Q: What does r2SCAN+rVV10 give for the CaCoF4 (001) surface [I41/a] (8.2 Å film)?
A: The net magnetic moment is 0.50 μB per atom.

Task: estimate the r²SCAN result for a neutral H interstitial in LaAu10Ag2 [P-1] (26-atom cell, from the pure elements).
Answer: formation energy 0.72 eV

Q: What does PBEsol+SOC give for Ba3Ti2MnO9 [P-3m1]?
A: The largest spin moment on one atom is 2.594 μB and the largest orbital moment on one atom, in size is 0.020 μB.

Task: estimate the r2SCAN+D3(BJ)-ATM result for a P-for-S substitution in KScS2 [R-3m] (1 in 14).
Answer: calculated widest gap near the Fermi level 1.225 eV and calculated gap between filled and empty levels 0.277 eV

Q: What does HSE give for a Zn-for-Au substitution (site 1 of 3) in ScAu3O6 [P-1] (1 in 9) (remark: doubtful: it includes the strain energy of another functional's geometry)?
A: The substitution energy is -1.00 eV.

Task: estimate the HSE result for the neutral B interstitial in Ni2AlO4 [I41/amd] (28-atom cell).
Answer: density of states within about 0.4 eV of the Fermi level 0.064 states/eV per atom, spin polarisation near the Fermi level 99.58 %, net spin moment of the cell 15 μB and largest spin moment on one atom 1.706 μB

Task: estimate the BEEF-vdW result for the (010) surface of Ba2Cu3O5 [Immm] (3.9 Å film).
Answer: work function 2.87 eV

Task: estimate the r²SCAN result for O substituting for N (next to 3 Ca and 3 Zr) in Ca4Zr3TaN8 [R-3m] (1 in 16).
Answer: density of states within about 0.4 eV of the Fermi level 0.168 states/eV per atom

Q: What does rev-vdW-DF2 give for a neutral Sn-site vacancy in ZrTaSn2Se8 [P2/m] (36-atom cell, from the pure elements) (remark: doubtful: it includes the strain energy of another functional's geometry)?
A: The formation energy is 2.60 eV.

Q: What does r²SCAN give for Nb substituting for Ti (3-fold site) in Ti3C2Si [P63/mmc] (1 in 24)?
A: The lattice constant a is 3.069 Å, the lattice constant c is 17.71 Å, the mean distance from the doped site to its 3 nearest neighbours is 2.138 Å and the change in volume per atom is 0.267 %.

Task: estimate the DFT-LDA result for Sc2GaF9 [P-3m1].
Answer: elastic Debye temperature 514.4 K

Q: What does PET-OMat-S (machine-learned potential) give for a neutral Co-site vacancy in V4Fe3Co [P4/mmm] (32-atom cell, from the pure elements)?
A: The formation energy is 1.56 eV.

Q: What does rev-vdW-DF2 give for a W-for-Mo substitution (site 1 of 2) in ZrTaMo2S8 [Pmm2] (1 in 4) (remark: doubtful: it includes the strain energy of another functional's geometry)?
A: The substitution energy is 0.08 eV.

Q: What does MS-PBEl give for Zn7Al [C2/m]?
A: The density of states within about 0.4 eV of the Fermi level is 0.319 states/eV per atom.

Q: What does r²SCAN give for the AuAsTe (100) surface [C2/m] (17.7 Å film)?
A: The mean distance to the nearest neighbour is 2.575 Å, the distance between the film's outermost nuclei is 15.36 Å and the shortest distance between two atoms is 2.503 Å.

Task: estimate the r²SCAN result for Br substituting for S in Ag3SbS2Se2 [C2] (1 in 8).
Answer: mean distance from the doped site to its 4 nearest neighbours 2.907 Å and change in volume per atom 1.162 %

Q: What does HSE give for a Cd-for-Si substitution in ringwoodite (Mg2SiO4) (12.5% Cd)?
A: The calculated widest gap near the Fermi level is 5.367 eV, the calculated gap between filled and empty levels is 0.667 eV, the net spin moment of the cell is 2 μB and the largest spin moment on one atom is 0.330 μB.
Experimentally, undoped Mg2SiO4 (forsterite, Pnma) has a band gap of 8.4 eV (single crystal).

Q: What does r²SCAN give for a Sn-for-Ge substitution in Cu2Sb-type MnAlGe [P4/nmm] (25% Sn)?
A: The density of states within about 0.4 eV of the Fermi level is 0.404 states/eV per atom, the spin polarisation near the Fermi level is 17.34 %, the net spin moment of the cell is 9.822 μB and the largest spin moment on one atom is 2.749 μB.

Task: estimate the r²SCAN result for ZrPdSn [P63/mmc].
Answer: formation energy -0.71 eV per atom

Q: What does BLYP give for the Ti3MoRu2 (101) surface [P4/mmm] (11.6 Å film)?
A: The density of states within about 0.2 eV of the Fermi level is 0.678 states/eV per atom.

Task: estimate the HSE result for the Pt4AuCu (110) surface [P4/mmm] (9.8 Å film).
Answer: work function 5.50 eV

Q: What does MS-B86bl give for Y2PTe [P63/mmc] (remark: doubtful: it includes the strain energy of another functional's geometry)?
A: The formation energy is -1.66 eV per atom.

Task: estimate the r2SCAN+SOC result for Zr6AuGa [Pm-3].
Answer: density of states within about 0.4 eV of the Fermi level 0.854 states/eV per atom

Q: What does HISS give for an Al-for-Ga substitution (site 3 of 3) in a sheet of InGa3Se4 (1 in 12)?
A: The electron affinity is 3.67 eV.